| Crystal | Theory | Shortest bond from adsorbate Al to surface Co [Å] | Shortest bond from adsorbate Cl to surface Co [Å] | Al-Cl bond length within the adsorbate [Å] | Al-H bond length within the adsorbate [Å] |
|---|---|---|---|---|---|
| AlHCl adsorbed on the Co(0001) surface | rev-vdW-DF2 | 2.44 | 2.41 | 2.31 | 1.59 |